Computed values

Task: estimate the r2SCAN+rVV10 result for a Li substitutional on vanadium in wolframite-type indium vanadate (1 in 4).
Answer: net spin moment of the cell 4 μB and largest spin moment on one atom 0.601 μB

Task: estimate the DFT (PBEsol) result for a neutral Ni vacancy in TiPd6Ni (P4/mmm) (32-atom cell) (remark: doubtful: the cells may be in different spin or electronic states, so their differences needn't come from the stated change).
Answer: net spin moment of the cell 1.008 μB

Q: What does HSE03 give for a Ti substitutional on Zr in ZrTaO4 (P-1) (1 in 6) (remark: doubtful)?
A: The net spin moment of the cell is 0.758 μB.

Q: What does r2SCAN+D3(BJ) give for Sn substituting for Bi (12-fold site) in Ba5Bi2O2 (P4/mmm) (1 in 8) (remark: doubtful)?
A: The net spin moment of the cell is 0.500 μB and the largest spin moment on one atom is 0.248 μB.